Computed values

Q: What does RPBE give for Ga segregated at the Σ9 (114)[1-10] symmetric tilt grain boundary in bcc Mo (areal solute density 1/0.84 nm⁻²) (remark: only its sign in r2SCAN was checked against measurements)?
A: The Rice-Wang change in work of separation per solute atom, solute at its most stable site on either fracture surface (negative if embrittling) is -1.16 eV.